{"compound": "gas-phase dissociative electron attachment e⁻ + Ni(dmamp)2 → Ni(dmamp) + dmamp⁻", "system": "dmamp: 1-dimethylamino-2-methyl-2-propoxo", "method": "ωB97M-V//ωB97X-D3(BJ)", "remark": "not checked against measurements", "thermodynamic energy threshold E_thr at 0 K [eV]": 2.61}
{"compound": "an isolated pair of neutral La and W atoms", "system": "lowest electronic state found, head-on collision, by centre-of-mass energy", "method": "scalar-relativistic ωB97M-V", "remark": "not checked against measurements; lacks spin-orbit coupling, which matters here", "minimum internuclear distance at a collision energy of 1 eV [angstrom]": 1.872, "minimum internuclear distance at a collision energy of 3 eV [angstrom]": 1.813, "minimum internuclear distance at a collision energy of 10 eV [angstrom]": 1.674, "minimum internuclear distance at a collision energy of 30 eV [angstrom]": 1.490, "minimum internuclear distance at a collision energy of 100 eV [angstrom]": 1.244, "minimum internuclear distance at a collision energy of 300 eV [angstrom]": 1.006}
{"compound": "hydrogen-passivated Si(100)-2×1 surface with a single H on every dimer atom", "system": "N atom (in C2H6N; bonded to 2 C, and to Si of the surface) of the adsorbed product of the step Si-H* + HfCp(NMe2)3 → Si-NMe2* + HfH(C5H5)(NMe2)2, adsorbed at an areal density of 0.85/nm²", "method": "PBEsol ΔSCF on r2SCAN+rVV10 geometries", "remark": "the product may have lower forms", "N 1s core-electron binding energy (CEBE) from the adsorbate-free substrate's vacuum level on a scale anchored to one measured line [eV]": 402.97}
{"compound": "the gas-phase dissociation In(allyl)Me2 → InMe2 + allyl", "method": "CCSD(T)//ωB97X-D3(BJ)", "remark": "not checked against measurements", "bond dissociation energy (BDE) at 0 K [eV]": 2.14}
{"compound": "Al in place of one Co atom 1.9 Å below the Co/Si-terminated CoSi2(110) surface", "method": "rev-vdW-DF2", "remark": "this method missed its lab check on pure metals; metastable, as the impurity lies lower away from the site", "formation energy of substitutional Al on the Co site, referenced to solid Al and ferromagnetic solid Co [eV]": 2.21, "segregation energy ΔE_seg referenced to a like site 3.8 Å beneath the surface (negative values favour this site) [eV]": -0.15}
{"compound": "sinoite (N₂OSi₂)", "system": "O vacancy neighboring an O vacancy (VO–VO), charge -2, atom: Si with 3 N at 1.75 to 1.96 Å and 1 Si at 2.31 Å, 1.3 Å from the defect", "method": "r2SCAN ΔSCF", "remark": "such values missed their lab check; the frozen core may make Si's shifts 10 to 20% too large", "Si 2p core-level binding energy shift from the defect-free crystal [eV]": -3.00, "initial-state contribution to the Si 2p core-level shift relative to the perfect crystal [eV]": -2.02, "ΔEB(Si 2p) due to final-state effects (vs. the pristine host) [eV]": -0.98}
{"compound": "interstitial N in a stack of orthorhombic Hf0.5Zr0.5O2 between TiN(111) electrodes with 5.6 more O per nm²", "system": "1.5 Å from the electrode's outer plane at interface 1, 6.3×10¹³ per cm²", "method": "PBEsol", "remark": "one site in one model; the defect moves or rebonds away from this site", "defect-induced gain in Bader electrons of the electrode": -0.34, "net Bader charge of the N atom [e]": -1.73}
{"compound": "thermal ALD of Rh on Rh(111) from [RhCl(CO)2]2, then NH3, then H2", "system": "doses: 10 Pa for 2 s then 100 Pa for 10 s then 100 Pa for 10 s, with 5 s purges", "method": "a mean-field microkinetic model on RPBE//rev-vdW-DF2 (worse than guessing on published processes)", "remark": "this model missed its lab check; the model has no sink for the precursor's carbon, so any that stays limits growth; self-limited growth", "net Rh loading per cycle at T = 100 °C [atoms/nm²]": 2.3}
{"compound": "gas-phase ion-pair formation e⁻ + SiBr(NMe2)2 → Si(NMe2)2⁺ + Br⁻ + e⁻", "method": "PBE0-D3(BJ)//ωB97X-D3(BJ)", "remark": "not checked against measurements", "thermodynamic energy threshold E_thr at 0 K [eV]": 6.49}
{"compound": "a-Si₃N₄ with an areal density of 4.3 per nm² for NH₂ and 4.3 per nm² for NH", "system": "reaction N-H* + MoCl5 → N-MoCl4* + HCl at a full inhibitor layer of HCOOH (bound by HCOOH + NH2* → CHO2* + NH3; 4.3 per nm²), in-plane cell area 1.16 nm²", "method": "r2SCAN+rVV10", "remark": "not checked against measurements; its edge-sharing tetrahedra may be unusually reactive; one patch of a glass that a learned potential made; the slab has a lower form", "apparent barrier (transition state vs. separated reactants) [eV]": 0.17, "Ea from the adsorbed state [eV]": 1.26, "inhibitor-induced shift in transition-state energy (inhibited minus uninhibited surface, each at its best site) [eV]": 1.16, "adsorbed-product state energy with respect to the isolated reactants [eV]": -1.01, "reaction energy between isolated reactants and isolated products [eV]": -0.66}
{"compound": "Mo guest atoms at the symmetric (101̄1)[12̄10] tilt boundary of hcp Ru", "system": "replacing Ru, 2.53 solute atoms per nm²", "method": "LAK + Landauer transport", "remark": "the same calculation in r2SCAN missed its lab check on pure metals' clean boundaries; may not be converged", "added area-specific resistance vs. the undoped boundary [fΩ m²]": 0.063, "specific resistance [fΩ m²]": 0.351, "1 − T̄ (T̄ = mean electron transmission probability) [%]": 36.4, "area-normalized Landauer conductance [×10¹⁵ S/m²]": 1.037}
{"compound": "reaction Ir(acac)3(g) + 24 N2O(g) → Ir(s) + 15 CO2(g) + 21/2 H2(g) + 24 N2(g)", "system": "acac: acetylacetonate", "method": "RPBE//rev-vdW-DF2", "remark": "this method missed its lab check, putting depositions too far uphill", "ΔE_rxn (electronic) [eV]": -56.06, "Gibbs free energy of reaction at 200 °C and 1 bar partial pressure of each gas [eV]": -75.41, "Gibbs free energy of reaction at 300 °C and 1 bar partial pressure of each gas [eV]": -78.78, "Gibbs free energy of reaction at 400 °C and 1 bar partial pressure of each gas [eV]": -82.22}
{"compound": "gas-phase reaction BF3(NHMe2) → BF3 + HNMe2", "method": "ωB97M(2)//PBE0-D3(BJ)", "remark": "this method missed its lab check", "enthalpy of bond dissociation at 298 K [kJ/mol]": 119.7}
{"compound": "methyl-functionalized amorphous SiO₂ (model of SiOCH) with 2.8 Si-CH₃/nm² and 1.4 OH/nm²", "system": "reaction O-H* + SiH3Me → O-SiH2Me* + H2 (SiH3Me = methylsilane), in-plane cell area 1.45 nm²", "method": "r2SCAN+rVV10", "remark": "one patch of a glass that a learned potential made; the slab may have a lower form", "net Bader charge of the reacting O atom at the TS [e]": -1.55, "net Bader charge of the reacting Si atom at the TS [e]": 2.90}
{"compound": "the gas-phase reaction GaH2(nPr) → GaH + C3H8", "method": "PBE0-D3(BJ)", "remark": "not checked against measurements", "enthalpy change of the reaction at 298 K [kJ/mol]": 48.4, "ΔS of reaction at T = 298 K and p = 1 bar [J/(mol K)]": 123}
{"compound": "fcc Ir(111)/hcp Ti(0001)/fcc Ir(111) heterostructure with an Ti thickness of 2 atomic planes", "system": "films in order from the bottom, supercell of 16/13/16 surface cells, strained ≤ 1.8% to match, close-packed rows of each film at 14° then 14° to those of the film below, no misorientation between the two leads", "method": "r²SCAN", "remark": "an idealized interface; a layer is distorted or partly rebuilt; a lower structure may exist", "interlayer spacing at the Ti/top Ir interface [angstrom]": 1.83, "minimum Ti–Ir distance between the Ti and the top Ir [angstrom]": 2.36}
{"compound": "As dangling bond (backed by one Al, one Ga and one In) with added OH near the interface of Al2O3 on As-terminated In0.5Ga0.5As(001)", "system": "interface 2: In₀.₅Ga₀.₅As(001)/Al₂O₃, lower In₀.₅Ga₀.₅As face, As termination, 0.8 Å into In₀.₅Ga₀.₅As", "method": "HSE06", "remark": "one site in one model; a lower structure may be missing; the passivant also bonds to other atoms; the passivant doesn't stay bonded at the defect; the defect moves or rebonds away from this site; a nearby site is lower; a lower state of another sort isn't counted; this method missed its lab check", "energy of the 0/-1 transition level relative to the valence-band edge of In₀.₅Ga₀.₅As [eV]": 0.14}
{"compound": "the gas-phase dissociation ZnCl(OPh)⁺ → ZnCl⁺ + OPh", "method": "ωB97M-V//ωB97X-D3(BJ)", "remark": "not checked against measurements", "dissociation energy at 0 K [eV]": 3.78}
{"compound": "the aqueous cleavage of the Si-Si bond of SiH2(OH)-Si(GeH3)3 (a cluster model of SiGe) by HF", "system": "3 further explicit waters, etchant at 1 mol/L, associative path", "method": "PBE0-D3(BJ)/SMD//B3LYP-D4", "remark": "this method missed its lab check", "G(product complex) − G(separated reactants) at 25 °C [kJ/mol]": -65.9}
{"compound": "first transition state in the aqueous cleavage of the Hf-O bond of Hf(OH)3-OY(OH)2(H2O) (a cluster model of doped or mixed HfO2) by HF2⁻", "system": "3 further explicit waters, etchant at 1 mol/L, a path on which the metal first binds the new group; at this point: Hf-F forms", "method": "B3LYP-D4/C-PCM", "Hf-O bond distance (bond to the leaving group) [angstrom]": 2.139, "magnitude of the imaginary frequency ν‡ [cm⁻¹]": 94, "r(Hf–F, forming) [angstrom]": 3.047, "attack angle relative to the bond to the leaving group [deg]": 75}
{"compound": "gaseous Co(CO)2(NO)(PH3)", "system": "name: dicarbonyl(nitrosyl)(phosphine)cobalt", "method": "ωB97M-V without VV10//ωB97X-D3(BJ)", "remark": "spin-contaminated", "electric dipole moment [D]": 3.35}
{"compound": "InGaZnO4", "space_group": "P2/m", "system": "Sn on Ga's site next to a vacancy of Ga, Ga and Zn ordered in rows, charge -2", "method": "r²SCAN", "Ga Bader charge (one atom, 3.6 Å from the defect center) [e]": 1.91, "average Bader charge of 2 O atoms 3.7 Å from the defect center [e]": -1.32, "average Bader charge of 2 Zn atoms 4.3 Å from the defect center [e]": 1.32}
{"compound": "amorphous Al₂O₃ with 7.2 OH per 100 Å² of surface", "system": "tetrakis(dimethylamido)hafnium adsorbed on a full inhibitor layer of aniline (bound by aniline + OH* → C6H6N* + H2O; 4.5 per nm²), less one molecule per cell,, in-plane cell area 1.11 nm²", "method": "transition-state theory on HSE06-D3(BJ)//r2SCAN+rVV10", "remark": "not checked against measurements; one patch of a glass that a learned potential made; the slab has a lower form; with estimated vibrations", "Arrhenius activation energy Ea,des for desorption of the intact molecule, T = 250 °C [eV]": 0.73, "log10 of the molecular desorption rate constant in s⁻¹ at 150 °C": 10.4, "log10 of the molecular desorption rate constant in s⁻¹ at 250 °C": 12.1}
{"compound": "Σ51 (1 1 10)[1-10] symmetric tilt grain boundary in bcc Ta", "method": "r²SCAN", "remark": "not checked against measurements", "ideal fracture energy referenced to plain, relaxed crystal surfaces [J m⁻²]": 4.54, "W_sep (perfect crystal, cleaved on the boundary planes) [J m⁻²]": 5.64}
{"compound": "an O vacancy in amorphous In-Ga-Zn oxide (In:Ga:Zn = 1:3:6)", "system": "154-atom sample no. 7", "method": "HSE06", "remark": "a learned potential made the glass; not checked against measurements", "migration energy for long-range transport measured from the global-minimum site, charge state +2 [eV]": 1.88}
{"compound": "single Ir atom on freestanding monolayer 1H-MoS₂ with a V_Mo defect", "system": "as adsorbed, periodic sheet model with 80 atoms", "method": "r2SCAN+rVV10", "HOMO energy relative to the vacuum level on the atom's side [eV]": -5.02, "lowest unoccupied level relative to vacuum on the atom side [eV]": -4.74}
{"compound": "antipolar orthorhombic (Pbca) ZrO2 with Sm on 12.5% of the cation sites and compensating vacancies on 3.12% of the O sites", "system": "stress-free, one quasi-random Zr28Sm4O62 cell", "method": "r2SCAN+rVV10", "remark": "not checked against measurements; a more distorted form of the stress-free polar phase is lower", "energy relative to the polar orthorhombic Pca2_1 phase [meV per formula unit]": -17.9}
{"compound": "gaseous AlMe3(AsH3)", "system": "name: (arsine)trimethylaluminium", "method": "ωB97X-D3(BJ)", "Hirshfeld charge on Al [e]": 0.42, "Hirshfeld charge per methyl ligand [e]": -0.23, "Hirshfeld charge on the arsine ligand [e]": 0.26}
{"compound": "gaseous RhI2⁺", "system": "triplet, rearranged, cation of: rhodium diiodide", "method": "ωB97X-D3(BJ)", "ω_1 (harmonic, 3 modes in ascending order) [cm⁻¹]": 120, "ω_2 (harmonic, 3 modes in ascending order) [cm⁻¹]": 134, "ω_3 (harmonic, 3 modes in ascending order) [cm⁻¹]": 241}
{"compound": "Al₃Lu", "space_group": "Pm3̄m", "system": "Al vacancy (VAl)", "method": "r2SCAN + dilute-defect thermodynamics with r2SCAN vibrations", "remark": "this method missed its lab check on diffusion in compounds", "log₁₀ of the thermal-equilibrium defect concentration per lattice site at 400 °C at exact stoichiometry": -9.7, "log10 of the equilibrium defect concentration per lattice site at 400 °C with 0.2 at.% excess Al": -12.0, "log10 of the equilibrium defect concentration per lattice site at 400 °C with 0.2 at.% excess Lu": -6.7}
{"compound": "Al₀.₇₅Sc₀.₂₅N (wurtzite), Mg content 8.33% and Zr content 8.33% of cation sites", "system": "fully relaxed, single Al₂₈Sc₁₂Zr₄Mg₄N₄₈ SQS", "method": "r²SCAN", "static dielectric constant in the c-plane, strain-clamped": 9.76, "static relative permittivity εr along c at constant strain": 14.01}
{"compound": "InGaZnO4 (R3m) with B on 25% of the Ga sites (3.1×10²¹ cm⁻³)", "system": "crystal with Ga and Zn in separate layers, periodic array of neutral dopants, at the undoped r2SCAN lattice, site symmetry 3m, no spin-orbit coupling", "method": "r²SCAN", "remark": "not checked against measurements", "CBM shift upon doping, with host-core alignment [eV]": -0.069, "band-unfolding weight of the CBM state [%]": 81, "B contribution to the conduction band minimum [%]": 2.5}